Relaxed structures from a DFT study of Cr on Al's site in InAl3As4 (P-43m)

They can include metastable forms and reference structures, such as a clean host or a free molecule. Learned potentials proposed many of the starting structures, and made any amorphous part.

A periodic cell (Al17As24CrIn6, charge -3), relaxed in DD-RSH-CAM with forces of up to 0.16 eV/Å left:
48
Lattice="-5.7807 -5.7807 5.7807 -5.7807 5.7807 5.7807 -5.7807 0 -11.5614" pbc="T T T"
As -7.304 -1.476 -10.03
Al -8.674 0.012 -8.581
As -7.317 1.528 -7.267
As -10.078 -1.515 -7.239
In -11.55 -5.761 -5.758
Al -8.646 -2.892 -5.762
In -5.802 -0.003 -5.794
Al -8.69 2.885 -5.772
In -11.59 0.014 -5.741
As -9.992 -4.297 -4.281
As -7.28 -1.494 -4.248
As -10.059 1.502 -4.237
Cr -11.667 -2.903 -3.058
Al -5.77 -2.871 -2.858
Al -14.466 0.053 -2.863
Al -2.906 0.055 -2.882
Al -11.566 2.914 -2.887
Al -8.674 -0.029 -2.841
As -10.065 -1.573 -1.58
As -7.29 -4.254 -1.488
As -4.252 -1.497 -1.485
As -13.029 1.511 -1.489
As -7.282 1.53 -1.49
As -10.043 4.29 -1.499
Al -8.673 -2.829 0.003
In -11.514 -0.08 -0.045
In -5.788 0.013 0.008
Al -8.659 2.922 0.028
As -10.061 -4.255 1.493
As -13.065 -1.511 1.494
As -7.299 -1.479 1.541
As -10.081 1.525 1.495
As -4.282 1.49 1.536
As -7.283 4.301 1.533
Al -11.562 -2.874 2.889
Al -5.819 -2.893 2.928
Al -14.428 -0.016 2.878
Al -8.693 0.063 2.896
Al -5.785 2.873 2.898
As -7.312 -4.264 4.316
As -10.074 -1.493 4.259
As -7.294 1.532 4.294
As -4.287 4.281 4.279
Al -8.73 -2.889 5.789
In -11.562 0.023 5.785
Al -8.678 2.869 5.825
As -7.424 -1.431 7.246
As -10.1 1.535 7.328

A periodic cell (Al17As24CrIn6, charge +2, atomic moments summing to 1.8 μB), relaxed in DD-RSH-CAM with forces of up to 0.11 eV/Å left:
48
Lattice="-5.7807 -5.7807 5.7807 -5.7807 5.7807 5.7807 -5.7807 0 -11.5614" pbc="T T T"
As -7.337 1.511 -7.305
Al -8.649 -2.891 -5.794
In -11.548 -0.012 -5.788
In -5.748 -0.006 -5.799
Al -8.697 2.902 -5.771
As -7.272 -1.493 -4.293
As -10.064 1.503 -4.28
As -13.059 4.265 -4.276
As -10.032 -4.241 -4.246
Cr -11.569 -2.839 -2.879
Al -8.631 0.025 -2.929
Al -2.884 -0.034 -2.897
Al -11.561 2.884 -2.891
Al -5.774 2.882 -2.896
As -7.28 -4.279 -1.522
As -9.972 -1.472 -1.476
As -4.255 -1.526 -1.508
As -13.059 1.502 -1.508
As -7.267 1.505 -1.503
As -10.05 4.266 -1.52
Al -8.631 -2.922 0.017
In -11.571 -0.009 0.001
In -5.774 -0.023 -0.006
In -0.016 0.001 0.008
Al -8.672 2.881 -0.016
As -10.047 -4.274 1.506
As -13.059 -1.516 1.496
As -7.275 -1.509 1.505
As -10.038 1.495 1.5
As -4.269 1.501 1.518
As -7.292 4.257 1.494
Al -5.784 -2.902 2.885
Al -2.911 -0.055 2.865
Al -14.437 -0.031 2.896
Al -8.67 -0.029 2.889
Al -11.548 2.882 2.885
Al -5.801 2.881 2.889
As -7.294 -4.274 4.261
As -10.061 -1.514 4.267
As -4.284 -1.526 4.282
As -7.303 1.494 4.274
Al -8.7 -2.92 5.755
In -11.566 -0.019 5.772
Al -8.667 2.877 5.793
As -7.358 -1.483 7.254
As -10.068 1.501 7.279
Al -8.702 0.021 8.693
As -10.067 -1.494 10.057

A periodic cell (Al17As24CrIn6, charge +3, atomic moments summing to 2.4 μB), relaxed in DD-RSH-CAM:
48
Lattice="-5.7807 -5.7807 5.7807 -5.7807 5.7807 5.7807 -5.7807 0 -11.5614" pbc="T T T"
In -5.79 0 -11.546
As -7.35 1.515 -7.307
Al -8.661 -2.897 -5.785
In -11.547 -0.005 -5.786
In -5.754 -0.011 -5.8
Al -8.698 2.902 -5.767
As -7.275 -1.492 -4.296
As -10.063 1.515 -4.272
As -13.055 4.27 -4.275
As -10.039 -4.223 -4.228
Cr -11.577 -2.828 -2.865
Al -8.634 0.011 -2.931
Al -2.881 -0.032 -2.897
Al -11.563 2.885 -2.887
Al -5.779 2.884 -2.897
As -7.277 -4.26 -1.518
As -9.967 -1.459 -1.453
As -4.254 -1.508 -1.499
As -13.074 1.514 -1.512
As -7.278 1.518 -1.508
As -10.053 4.269 -1.517
Al -8.631 -2.921 0.028
In -11.578 -0.003 0.008
In -5.79 -0.014 -0.006
Al -8.673 2.887 -0.014
As -10.055 -4.269 1.506
As -13.067 -1.503 1.5
As -7.272 -1.499 1.514
As -10.038 1.509 1.504
As -4.264 1.512 1.529
As -7.285 4.274 1.49
Al -5.791 -2.898 2.895
Al -2.91 -0.066 2.865
Al -14.445 -0.029 2.9
Al -8.677 -0.039 2.893
Al -11.548 2.891 2.891
Al -5.812 2.877 2.891
As -7.297 -4.27 4.264
As -10.068 -1.509 4.266
As -4.286 -1.516 4.286
As -7.318 1.502 4.275
As -4.296 4.282 4.28
Al -8.704 -2.921 5.753
In -11.556 -0.013 5.774
Al -8.665 2.883 5.804
As -7.361 -1.481 7.243
As -10.059 1.519 7.298
Al -8.705 -0.007 8.695

A periodic cell (Al17As24CrIn6, charge -3, atomic moments summing to 3.7 μB), relaxed in DD-RSH-CAM with forces of up to 0.22 eV/Å left:
48
Lattice="-5.7807 -5.7807 5.7807 -5.7807 5.7807 5.7807 -5.7807 0 -11.5614" pbc="T T T"
As -7.289 -1.494 -10.027
Al -8.687 -0.008 -8.593
As -7.308 1.479 -7.281
As -10.058 -1.555 -7.235
In -5.799 0 -5.79
Al -8.683 2.789 -5.802
Al -8.654 -2.986 -5.748
As -10.016 -4.32 -4.281
As -7.279 -1.523 -4.259
As -10.062 1.48 -4.236
Cr -11.614 -2.775 -2.976
Al -5.789 -2.888 -2.875
Al -2.892 -0.014 -2.887
Al -11.56 2.86 -2.885
Al -8.638 -0.003 -2.829
As -7.291 -4.289 -1.501
As -9.969 -1.483 -1.474
As -4.268 -1.509 -1.495
As -13.056 1.483 -1.524
As -7.245 1.542 -1.499
As -10.047 4.282 -1.522
Al -8.648 -2.835 0.007
In -17.319 -0.003 0.011
In -11.525 -0.027 -0.028
In -5.779 -0.011 0.009
Al -8.68 2.909 -0.01
As -10.034 -4.285 1.488
As -13.062 -1.552 1.455
As -10.063 1.522 1.511
As -4.267 1.489 1.512
As -7.29 4.278 1.504
As -7.266 -1.493 1.556
Al -11.556 -2.881 2.839
Al -14.425 -0.016 2.83
Al -5.796 -2.878 2.945
Al -8.672 0.014 2.895
Al -5.769 2.895 2.882
As -10.089 -1.498 4.224
As -7.308 -4.287 4.3
As -7.28 1.533 4.27
As -4.275 4.252 4.268
Al -8.71 -2.845 5.767
In -11.56 -0.01 5.775
In -5.798 -0.006 5.795
Al -8.654 2.91 5.805
As -7.432 -1.412 7.195
As -10.104 1.553 7.287
Al -8.718 0.024 8.633
